Computed values

antifluorite Rb2S (Fm-3m)
functional: PBEsol
remark: doubtful
directional harmonic mean hole mass ⟨1/mh*⟩⁻¹: 2.480 m_0

rock-salt hafnium mononitride (#225), at 20 gigapascals
functional: PBE
near-Fermi-level density of states (DOS, window half-width ≈ 0.2 eV): 0.276 states/eV per atom
⟨vF⟩: 11.86 10⁵ m/s